Formula & Space group & System & Functional & d$_{min}$(Re–O), q = -3 [Å] & Re off-site displacement, q = -3 [Å] \\
\hline
ZrSiO4 & I41/amd & Re on Zr's site & HSE06 & 2.06 & 0.76 \\